crystal; symmetry; case; functional; result
CrW2V5; I4/mmm; -; MACE-MPA-0 (machine-learned potential); volume 13.9 Å³ per atom
Cs5F4Cl; C2/m; (100) facet, 12.5 Å film; HISS; ionization potential 5.94 eV